Sr$_{2}$Co$_{3}$O$_{8}$ (P$\bar{1}$, no. 2) by r²SCAN+U → ∂E$_{g}$/∂p -3.5 meV/GPa, calculated hydrostatic deformation potential of the gap (dE_g/dlnV) 0.46 eV, calculated V(∂E$_{g}$^dir/∂V) 0.11 eV, relative change in magnetic moment per unit volumetric strain, (dM/M)/(dV/V) 0.87, bulk modulus of elasticity 131 GPa